DFT results

| Compound | Space group | Method | Remark | Result |
|---|---|---|---|---|
| TaAlSrBaO₆ | F-43m | PBEsol | - | aggregate shear-wave velocity VS 3.911 km/s; ΘD (elastic) 561.9 K |
| GaMoO4F | P4/nmm | HSE12s | without LO-TO splitting | maximum zone-center phonon frequency (no LO-TO splitting) 1060 cm⁻¹ |